Calculated properties

Q: What does transition-state theory on rev-vdW-DF2//r2SCAN+rVV10 give for the reaction butanal → C4H7O* + H* (by C-H scission) on a-WO3 surface (4.1 OH nm⁻²) representing the native oxide of tungsten (1.46 nm² supercell, gas pressure 10 Pa) (remark: this method missed its lab check on sticking probabilities; a higher saddle may lie on the way; an unconfirmed saddle; its electronic state is in doubt; one patch of a glass that a learned potential made; with estimated vibrations)?
A: The base-10 logarithm of the unimolecular rate constant from the adsorbed state in s⁻¹ at 250 °C is -10.5.

Task: estimate the ωB97X-D3(BJ) result for gaseous V(O)H3⁻ (doublet, anion of: trihydridooxovanadium).
Answer: max. bond angle H-V-O 115 °

Task: estimate the DFT (r2SCAN) result for an In atom (neighbours O at 2.04, 2.10, 2.12, 2.21 and 2.24 Å; nearest metal In at 3.21 Å; 3.35 Å from the defect) at an O vacancy holding two H (charge +1; as two H on metals; the missing O was bonded to 3 In and 1 Zn; nearest metals In at 2.2 Å, In at 2.2 Å, In at 2.5 Å, Zn at 2.6 Å and In at 3.3 Å) in amorphous In-Zn oxide (In:Zn = 2:1) (remark: a learned potential made the glass; the structure isn't a minimum in HSE06; this method's Ga and In couplings were 30 to 70% too small in two measured radicals; the isotropic part lacks core polarization; this form is never the stable one in HSE06).
Answer: Fermi contact term for ¹¹⁵In -17.1 MHz, principal value of A(¹¹⁵In) with the smallest magnitude -8.7 MHz, ¹¹⁵In hyperfine coupling tensor principal component (intermediate in magnitude) -21.1 MHz and ¹¹⁵In A-tensor principal value (largest by absolute value) -21.6 MHz

Task: estimate the ωB97M-V with measured sublimation enthalpies result for the reaction Ru(MeCp)2(g) + 5 chd(g) → Ru(s) + 5 C6H6(g) + 6 C2H4(g) (chd: 1,3-cyclohexadiene) (remark: this method missed its lab check).
Answer: heat of reaction at 298 K (ΔH) 0.13 eV

Task: estimate the RPBE//r2SCAN+rVV10 result for the etch step (*O)3SiCl + HCl(g) → (*O)2SiCl2 + *OH (HCl breaking the Si-O back bond) on OH-terminated amorphous SiO2 (4.1 OH nm⁻²) (surface Si with pre-reaction bonds to O of 1.61, 1.62 and 1.64 Å and to Cl of 2.04 Å, of which the 1.64 Å one breaks, lateral cell area 1.45 nm²) (remark: not checked against measurements; one patch of a glass that a learned potential made; one site of one small amorphous model; the reference surface relaxed to a lower form; the surface is metastable, as it has a lower form).
Answer: ΔE_ads prior to reaction (< 0 when bound) -0.12 eV, ΔE_rxn from isolated reactants to product -0.60 eV and reaction energy at the most favourable site found (product relative to separated reactants) -1.14 eV

Task: estimate the transition-state theory on r2SCAN+rVV10 result for the reaction [C6H5N]H* + Ta(NtBu)(NMe2)3 → [C6H5N]Ta(NtBu)(NMe2)2* + HNMe2 (Ta(NtBu)(NMe2)3 = (tert-butylimido)tris(dimethylamido)tantalum) at a full inhibitor layer of aniline (bound by aniline → C6H6N* + ½ H2; 2.0 per nm²) on clean (110) surface of tungsten (1.48 nm² supercell, gas pressure 10 Pa) (remark: not checked against measurements; with estimated vibrations).
Answer: log10 of the attempt frequency for reaction from the adsorbed state in s⁻¹ at 250 °C 9.1 and base-10 logarithm of the unimolecular rate constant from the adsorbed state in s⁻¹ at 250 °C 2.1

Task: estimate the r2SCAN+rVV10 result for the reaction Zr(NMe2)2* + F* + HNMe2(g) → Zr(NMe2)3* + HF(g) at a top Zr atom (originally bonded to already come out onto the surface, 6.4 Å from its site, and has 6 F) on fluorinated monoclinic ZrO2(-111), with 18.0 F per nm² (in a rebuilt form of the surface, 1.33 nm² cell) (remark: not checked against measurements; includes a rearrangement of the surface; the surface has many rebuilt forms, and lower ones may exist; the surface is metastable, as it has a lower form).
Answer: reaction energy of the ligand's uptake 1.64 eV

Task: estimate the DFT (r2SCAN) result for a stack of monoclinic HfO2(001) between TiN(111) electrodes (interface 2) (remark: one small model of the interface).
Answer: electrode/dielectric interfacial bond density, Ti (electrode) to Hf (oxide) 3.1 per nm², average Ti-Hf bond length at the electrode/oxide interface, from electrode to oxide 2.99 angstrom, electrode/dielectric interfacial bond density, Ti (electrode) to O (oxide) 17.6 per nm² and average Ti-O bond length at the electrode/oxide interface, from electrode to oxide 2.16 angstrom